crystal, case, theory, remark, mean cation–O bond length for 2-coordinate O at the surface [Å], mean net Bader charge of surface O coordinated to 2 metal atoms [e], mean cation–O bond length for 3-coordinate O at the surface [Å], mean net Bader charge of surface O coordinated to 3 metal atoms [e], mean cation–O bond length for 4-coordinate O at the surface [Å], mean net Bader charge of surface O coordinated to 4 metal atoms [e]
"freestanding ZrO2 membrane with (111) faces and 5 cation layers, derived from the monoclinic P21/c polymorph", "pristine surface, (2×1) cell", r²SCAN+rVV10, not checked against measurements, 2.01, -1.26, 2.16, -1.34, 2.22, -1.35